Relaxed structures from a DFT study of Mg on Ti's site next to Mg on Ti's site in TiO2 (P42/mnm)

They can include metastable forms, forms that only their symmetry keeps from distorting, and reference structures, such as a clean host or a free molecule. Many lattices were held, and may come from another functional. Learned potentials proposed many of the starting structures, and made any amorphous part.

A supercell with the defect (2 Mg, 96 O and 46 Ti atoms, charge -1, net moment 1 μB), relaxed in HSE06:
144
Lattice="0 9.1924 8.8595 9.1924 0 -8.8595 0 9.1924 -8.8595" pbc="T T T"
O 7.981 9.473 -15.942
O 7.762 8.334 -15.315
O 8.296 5.554 -13.288
O 5.528 8.304 -13.306
Ti 7.02 11.352 -13.305
O 8.296 10.076 -13.187
O 7.759 7.76 -11.8
Ti 9.17 9.089 -11.774
Ti 4.625 9.259 -11.824
O 5.989 10.594 -11.809
O 7.79 12.385 -11.815
Ti 9.143 13.795 -11.824
O 8.303 14.675 -10.369
O 8.285 5.479 -10.31
O 5.512 8.31 -10.332
O 3.69 10.078 -10.349
O 8.29 10.083 -10.301
Ti 6.927 11.499 -10.304
O 5.494 12.879 -10.341
Ti 6.934 6.912 -10.202
O 5.984 6.012 -8.855
O 3.226 7.781 -8.903
Ti 4.631 9.138 -8.857
O 5.997 10.611 -8.855
O 7.786 12.397 -8.864
O 7.827 3.103 -8.797
O 7.794 7.786 -8.829
Ti 6.762 15.958 -7.548
Ti 6.646 2.445 -7.365
O 5.453 3.734 -7.381
O 3.702 5.489 -7.38
O 8.271 5.463 -7.378
Ti 2.219 7.031 -7.383
O 1.019 8.281 -7.378
O 5.49 8.303 -7.38
O 3.706 10.083 -7.386
O 8.3 10.098 -7.385
Ti 2.297 11.445 -7.414
Ti 6.884 11.539 -7.389
O 5.523 12.929 -7.384
O 8.293 14.733 -7.371
Ti 6.928 6.874 -7.308
O 7.821 3.114 -5.95
O 5.973 1.411 -5.906
O 3.178 3.208 -5.906
Ti 9.182 4.565 -5.909
Ti 4.498 4.684 -5.856
O 1.4 6.002 -5.882
O 5.976 6.006 -5.912
O 3.205 7.794 -5.859
O 7.784 7.779 -5.919
Ti 4.634 9.262 -5.907
O 5.993 10.613 -5.91
O 1.485 10.709 -5.91
O 3.252 12.428 -5.898
O 7.794 12.403 -5.904
Ti 4.543 13.742 -5.914
O 6.114 15.304 -5.895
Mg 0.318 9.216 -5.77
O 5.474 3.715 -4.452
O 8.287 5.468 -4.453
O 8.298 10.098 -4.459
O 3.737 14.697 -4.454
Ti 2.268 2.364 -4.403
O 0.882 3.716 -4.425
O 3.689 5.477 -4.406
Ti 6.843 6.901 -4.417
Ti 2.333 6.962 -4.413
O 5.501 8.311 -4.431
O 3.703 10.094 -4.427
Ti 2.263 11.499 -4.417
Ti 6.975 11.547 -4.427
O 0.895 12.889 -4.439
O 5.528 12.918 -4.431
Ti 2.367 16 -4.42
O 0.941 8.21 -4.248
Ti 6.729 15.968 -4.241
O 3.185 3.182 -2.958
Ti 4.696 4.504 -2.982
O 5.987 5.987 -3.001
O 7.789 7.78 -2.999
Ti 4.639 9.262 -2.955
O 1.413 10.61 -2.954
O 5.988 10.608 -2.958
O 7.787 12.394 -2.951
O 1.426 15.162 -2.993
O 3.232 16.954 -2.987
Ti 0.039 4.659 -2.941
O 1.413 5.959 -2.91
O 3.224 7.764 -2.918
O 3.198 12.384 -2.944
Ti 4.624 13.618 -2.898
O 5.958 15.166 -2.892
O 8.275 10.077 -1.561
O 0.951 17.44 -1.626
Ti 2.283 2.23 -1.466
O 0.877 3.691 -1.473
O 3.694 5.476 -1.466
Ti 2.352 6.874 -1.474
Ti 6.938 6.945 -1.515
O 5.491 8.317 -1.488
O 3.688 10.096 -1.48
Ti 2.281 11.449 -1.469
Ti 7.018 11.37 -1.456
O 0.893 12.894 -1.475
O 5.477 12.897 -1.451
O 3.695 14.664 -1.503
Ti 2.29 16.151 -1.526
O 0.888 8.288 -1.436
O 5.96 5.965 -0.087
O 7.732 7.686 -0.072
Mg 0.044 18.265 -0.052
O 1.413 1.452 0.017
O 3.21 3.191 -0.019
Ti 0.007 4.526 0.001
Ti 4.498 4.574 -0.021
O 1.401 5.98 0.02
O 3.181 7.791 -0.001
Ti 0.014 9.247 0.023
Ti 4.587 9.164 0.001
O 1.402 10.605 0.007
O 6.002 10.582 0.019
O 3.176 12.394 0.004
Ti 0.095 13.823 -0.027
Ti 4.489 13.892 -0.034
O 1.399 15.197 -0.029
O 5.423 8.26 1.444
O 0.915 3.716 1.476
O 3.729 5.507 1.472
Ti 2.221 6.885 1.468
O 0.898 8.297 1.477
O 3.696 10.105 1.476
Ti 2.32 11.524 1.494
O 0.888 12.922 1.474
O 1.403 5.981 2.938
O 3.189 7.793 2.944
O 1.402 10.612 2.944
Ti 0.017 13.893 2.939
Ti 0.028 9.231 2.975
Ti 4.522 9.155 2.953
O 0.894 8.304 4.395
O 3.698 10.076 4.427
Ti 0.05 9.156 5.885
O 1.398 10.604 5.892
